crystal & space group & system & method & cell parameter a [Å] & cell parameter along the c axis [Å] & theoretical density [g cm⁻³] & nearest-neighbor distance averaged over all atoms [Å] & shortest As–X distance (X in the first shell) [Å] & longest As–neighbour distance in the first coordination sphere [Å] \\
\hline
Ca$_{2}$SnPbAsP & P4mm, No. 99 & (001) biaxial strain, ε = +1% & DFT-r2SCAN & 4.297 & 9.014 & 5.108 & 2.676 & 2.643 & 3.041 \\